Computed values

crystal & system & functional & remark & E_mix (reference: BiSbS₃ and BiGaS₃ sheets of the same type) [meV per atom] \\
\hline
Bi2GaSbS6 & sheet & DFT (LDA) & doubtful: it includes the strain energy of another functional's geometry & 18.11 \\